First-principles data

formula; symmetry; system; theory; remark; result
Hf2GaC; R-3m; +1.5% uniaxial strain along [11-20], other dimensions held; DFT-r2SCAN; -; computed band gap 0.00 eV
CdLi2Se3SiTe; Cm, no. 8; -; DFT-PBEsol; -; volume 24.8 Å³ per atom
D022 Pt3Ta; I4/mmm, no. 139; -; DFT-PBEsol; -; elastic Debye temperature 330.1 K
Au2Ga2MgSr; P-3m1, no. 164; -; SevenNet-0 (machine-learned potential); -; formation energy -0.59 eV per atom
Ba2NiZn; R3m, no. 160; -; PET-OMat-S (machine-learned potential); -; volume 36.4 Å³ per atom
S5SeTi2Zr; Cm, no. 8; -; DFT-HSE06; doubtful; mean electron effective mass 0.63 electron masses
PtS4Sn; P-3m1, no. 164; at 1 GPa; PBE0; -; computed band gap 2.13 eV
Al2CuGaLa; Imm2, no. 44; -; DFT-r2SCAN; -; volume 19.4 Å³ per atom
BaCaTiSe4; P4/nbm; -; DFT-PBEsol; doubtful; hole mass (harmonic mean over directions) 3.609 m_e
LiZnPSe4; I-4; -; DFT-PBEsol; -; static dielectric constant 9.0
Mg3Nb2Pt6Ta; Cmmm, no. 65; -; DFT-r2SCAN; -; mean distance from Nb to its 12 nearest neighbours 2.832 Å
CHgP2; P2_1/c, no. 14; -; r2SCAN+rVV10; -; volume 22.6 Å³ per atom